Computed values

* Co₃Ru₃WTi (P4̄m2), Zr substitutional on Ti, 1/4 substitution: OFR2 (remark: doubtful: it includes the strain energy of another functional's geometry) substitution energy E_sub 0.39 eV
* h-BN (P6₃/mmc), nanosheet, number of layers: 3: r2SCAN EA 1.16 eV [lab value: BN (cubic, F-43m): electron affinity -0.3 eV]
* Co₅Ta (Cmmm), Hf substitutional on Ta, 1/6 substitution: PBEsol electronic DOS in a window of about ±0.4 eV centered on the Fermi energy 1.097 states/eV per atom, spin polarisation near the Fermi level -34.35 %, total magnetization of the cell 28.91 μB, maximum atom-resolved spin moment 1.296 μB
* RhSrAs (P6₃/mmc), neutral interstitial As, 24-atom supercell, elemental reference states: PBEsol E_form 0.17 eV